{"compound": "tetragonal Ta4IrCo", "space_group": "P4/mcc", "method": "GGA-PBEsol", "volume per atom [Å³ per atom]": 16.1}
{"compound": "rutile CrO2", "system": "(100) face, thickness t = 11.0 Å", "method": "GGA-PBEsol", "density of states within about 0.2 eV of the Fermi energy [states/eV per atom]": 0.349, "spin polarization around the Fermi energy [%]": 99.88, "largest atomic spin magnetic moment [μB]": 2.116}
{"compound": "cubic Rb2AcOsO6", "space_group": "Fm-3m", "method": "HSE", "density of states within about 0.4 eV of the Fermi energy [states/eV per atom]": 0.430}
{"compound": "tetragonal Sr2Pd5AuGa2", "space_group": "P4mm", "method": "MACE-MPA-0 (machine-learned potential)", "Hill shear modulus [GPa]": 26.49, "E_VRH [GPa]": 71.20, "maximum phonon frequency at Γ (simulation cell) [cm-1]": 244.4, "ν_VRH": 0.344, "v_L (polycrystal) [km/s]": 3.649, "shear sound speed (polycrystalline) [km/s]": 1.781}